Simulation summary

According to BLYP, Co10TiAl [Imm2] (remark: doubtful: it includes the strain energy of another functional's geometry) has an enthalpy of mixing ΔH_mix from the P-62m end members Co5Al and Co5Ti of 13.74 meV/atom.